Simulation summary

DFT-r2SCAN run on ilmenite-type GeO₃Zn in R3̄ finished: lattice thermal conductivity in its best direction at 300 K by the Boltzmann equation in r2SCAN = 10.66 W/(m K), rise in the lattice thermal conductivity in r2SCAN at 300 K with one isotope of each element = 1.79 %
r2SCAN+rVV10 run on CdBeS2 in Pna21 finished: lattice thermal conductivity in its best direction at 300 K by the Boltzmann equation in r2SCAN = 8.62 W/(m K)